According to r2SCAN+rVV10, the reaction Ru(chd)(CO)3 → Ru(chd)(CO)2* + CO* (Ru(chd)(CO)3 = tricarbonyl(1,3-cyclohexadiene)ruthenium) at a full inhibitor layer of pyridine (bound by pyridine → pyridine*; 2.5 per nm²) on Ru (0001), bare (1.57 nm² cell) (remark: the inhibitors move aside, over an unknown barrier) has a reacting Ru-C distance at the transition state (shorter of two) of 1.87 Å and a reacting Ru-C distance at the transition state (longer of two) of 2.77 Å.